{"formula": "tetragonal Ge1 S4 Si1", "sg": "I4̄", "case": "neutral Si vacancy defect (VSi), 30-atom host supercell", "xc": "DFT-PBE", "calculated largest energy gap near the Fermi level [eV]": 1.972, "calculated energy separation between the highest filled and lowest empty states [eV]": 1.972}
{"formula": "monoclinic Mg1 O2 Zn1", "sg": "Cm", "case": "neutral Zn vacancy defect (VZn), +3% biaxial (112̄0) strain, 32-atom supercell, elemental reference states", "xc": "SevenNet-0 (machine-learned potential)", "formation energy E_f [eV]": 5.32}
{"formula": "monoclinic Ge2 Si2 Sn1", "sg": "Cm", "case": "P incorporated on the Si sublattice (PSi) (site 3 of 4), 1 out of 12", "xc": "PW91", "remark": "doubtful: it includes the strain energy of another functional's geometry", "ΔE_sub [eV]": 0.21}
{"formula": "rhombohedral Fe1 Ni1", "sg": "R3̄m", "case": "(112̄0) surface plane, d_slab = 7.4 Å", "xc": "DFT-PBEsol", "surface energy σ [J m⁻²]": 2.65}
{"formula": "B2 LiHg", "xc": "DFT-r2SCAN", "cell parameter a [Å]": 3.294, "experimental value": "a = 3.287 Å (CsCl type)"}
{"formula": "Ti3Co4Al5", "sg": "Pm", "case": "neutral Al-on-Ti antisite (site 2 of 3), 24-atom cell, from the pure elements", "xc": "DFT-r2SCAN", "formation energy E_f [eV]": 0.69}
{"formula": "rhombohedral Al5 As1 P4", "sg": "R3m", "case": "neutral Al vacancy defect (VAl) (site 3 of 5), 30-atom host supercell", "xc": "DFT-PBE", "average outward displacement of the defect's nearest neighbors [Å]": -0.085, "maximum change in position of a host atom [Å]": 0.284}
{"formula": "Au2PTe3I2", "sg": "Pm", "xc": "PET-OMat-S (machine-learned potential)", "incompressibility [GPa]": 30}
{"formula": "orthorhombic La1 Mn1 Si2", "sg": "Cmcm", "case": "neutral Mn self-interstitial (Mnᵢ), 32-atom host supercell", "xc": "DFT-PBEsol", "electronic DOS in a window of about ±0.4 eV centered on the Fermi energy [states/eV per atom]": 0.599, "spin polarisation in the vicinity of the Fermi level [%]": -22.04, "net spin magnetic moment per cell [μ_B]": 13.45, "largest on-site spin moment [μ_B]": 1.709}
{"formula": "rhombohedral Bi1 Sb1 Se2 Te1", "sg": "R3m", "case": "nanosheet, 1-layer slab", "xc": "DFT-PBE", "calculated band gap [eV]": 0.91, "experimental value": "bulk Bi1 Sb1 Se2 Te1 (phase not stated): band gap = 0.3 eV (single crystal, approximate, bulk gap of topological insulator)"}
{"formula": "Al2CS", "sg": "R-3m", "case": "(11-20) surface, 8.0 Å film", "xc": "rev-vdW-DF2", "surface energy σ [J m⁻²]": 1.76}
{"formula": "orthorhombic Mo1 W5", "sg": "Cmmm", "xc": "DFT-PBE", "cell parameter a [Å]": 3.180, "cell length b [Å]": 4.512, "c lattice constant [Å]": 13.45, "ρ [g/cm^3]": 17.47, "mean nearest-neighbour (NN) spacing [Å]": 2.747, "shortest nearest-neighbor distance [Å]": 2.742}
{"formula": "NiAs-type chromium antimonide", "case": "(101̄0) surface plane, d_slab = 3.5 Å", "xc": "DFT-PBE", "surface energy σ [J m⁻²]": 0.91}
{"formula": "trigonal Cu2 Ga1 In1 O4", "sg": "P3̄m1", "case": "neutral Cu vacancy defect (VCu), 32-atom host supercell", "xc": "DFT-PBEsol", "calculated largest energy gap near the Fermi level [eV]": 0.895, "calculated energy separation between the highest filled and lowest empty states [eV]": 0.000}
{"formula": "rhombohedral In2 P1 Sb1", "sg": "R3m", "xc": "DFT-PBEsol", "cell parameter a [Å]": 4.378, "c lattice constant [Å]": 21.58}
{"formula": "orthorhombic Cu5 Pt1", "sg": "Cmmm", "case": "(0 1 0) surface plane, d_slab = 10.8 Å", "xc": "DFT-r2SCAN", "surface energy σ [J m⁻²]": 1.79}